Simulation summary

Formula, Symmetry, Case, Method, Remark, E_form (E_F at midgap) [eV], Most stable charge state with the Fermi level at midgap [e]
2H-S2W, P6_3/mmc, "hydrogen at the sulfur position (H_S), μ_i = μ_i(pure element) for every species", rev-vdW-DF2 with HSE06 band edges, not checked against measurements, 3.05, 0.00